Simulation summary

At the r2SCAN meta-GGA level, AuO2 (R-3m) shows a density of states within about 0.2 eV of the Fermi level of 0.731 states/eV per atom and a mean Fermi velocity of 2.431 10⁵ m/s. According to SevenNet-0 (machine-learned potential), ZrN (P63/mmc) (+1% uniaxial strain parallel to [0001]) (remark: without LO-TO splitting) has a top optical phonon of 370 cm⁻¹.